Simulation summary

compound & space group & case & theory & result \\
\hline
BeZnTe$_2$ & R3m & +3% equibiaxial strain in (0001) & LDA & E(ε) − E(0) 16.05 meV/atom; mean biaxial stress (tension positive) 3.424 GPa \\
HfC$_2$ & P6/mmm & - & LDA & V/N 9 Å³/atom \\